| compound | space group | case | method | remark | result |
|---|---|---|---|---|---|
| TaH2(CH3)Cl2···BH2CH3 product complex formed by gas-phase ligand exchange between TaH(CH3)2Cl2 and BH3 | - | singlet | ωB97X-D3(BJ) | - | distance between the B and C atoms that become bonded in the reaction 1.57 Å; B–C Mayer BO (bond made in the reaction) 1.25 |
| amorphous Al2O3 on amorphous SiO2 | - | Si atom (bonded to 4 O at 1.56 to 1.77 Å; 2.7 Å from the defect's centre; 1.2 Å into the amorphous SiO2 from the interface) at an O vacancy (charge +2; 2.9 Å into the amorphous SiO2 from the interface) in a stack | PBEsol ΔSCF on HSE06 geometries | atoms' shifts narrowly missed their lab check; one small model of the interface; the frozen core made Si's shifts 12% too large in test molecules | ΔBE(Si 2p) vs. the interior mean of defect-free amorphous SiO2 1.27 eV; initial-state (IS) core-level shift ΔEIS of Si 2p, with the mean binding energy inside the defect-free amorphous SiO2 taken as zero 1.39 eV; final-state relaxation component of the silicon 2p photoemission shift from the average line inside the amorphous SiO2 before the defect is introduced -0.12 eV |
| an SnS-type monolayer of SnGeS2 (Ge and S above, Sn and S below) | - | lowest form kept from a search in a 2×2 cell, on the polar form's lattice, space group P1 | r²SCAN+rVV10 | not checked against measurements; only roughly relaxed, and may have returned to the polar or another known form | total energy minus that of the polar form 73.00 meV per 4-atom cell; absolute value of the vacuum-level step across it 0.55 V; thickness measured from the bottom atomic plane to the top atomic plane 3.22 Å |
| wurtzite gallium mononitride | P6_3mc | (Sn_Ga + F_i) complex, charge +1, spin 1/2, about C1 symmetry, nucleus: Sn with 4 N at 2.05 to 2.07 Å and 1 F at 2.23 Å, part of the defect, 4.08 Å from the atom with the most spin | DD-PBE0 on HSE06 geometries | the isotropic part lacks core polarization | isotropic ¹¹⁹Sn hyperfine coupling constant A_iso 13.5 MHz; anisotropic ¹¹⁹Sn hyperfine coupling constant b (A∥ = a + 2b) -1.12 MHz |
| vacancy-compensated Er-doped Hf0.5Zr0.5O2 (monoclinic, P21/c) with 6.25% Er on cation sites and 1.56% vacancies on O sites | - | clamped to the polar phase's (111) plane at +2% biaxial strain, in its own lowest orientation, one quasi-random Hf15Zr15Er2O63 cell | r²SCAN+rVV10 | not checked against measurements | energy relative to the polar orthorhombic Pca2_1 film -0.6 meV per formula unit |
| amorphous In-Ga-Zn oxide (In:Ga:Zn = 3:1:1) | - | Ga atom (neighbours O at 1.82, 1.83 and 1.84 Å; H at 1.59 Å; nearest metal In at 2.84 Å; 1.59 Å from the defect) at an O vacancy holding one H (charge +1; as H on metal; the missing O was bonded to 2 In, 1 Ga and 1 Zn; nearest metals Ga at 1.8 Å, Zn at 2.3 Å, In at 2.6 Å, In at 2.9 Å and In at 3.1 Å) | r²SCAN ΔSCF | not checked against measurements; a learned potential made the glass; without the cell's charged background, about 0.2 eV higher per unit of positive charge | Ga 2p binding energy relative to the average for gallium in the defect-free film -0.15 eV |
| zb-AlN:Ga,La with Ga on 12.5% and La on 12.5% of cation sites | - | stress-free, one quasi-random Al36Ga6La6N48 cell | DFT-PBEsol | not checked against measurements | energy relative to the wurtzite phase 28.6 meV per formula unit |
| the reaction Al(N(CH3)2)3* → Al(N(CH3)2)2* + N(CH3)2* on Al-terminated NiAl(100) | - | - | RPBE//rev-vdW-DF2 | - | activation barrier relative to the adsorbed reactant 0.54 eV; energy of the activated complex relative to the reactant in the gas phase -1.18 eV |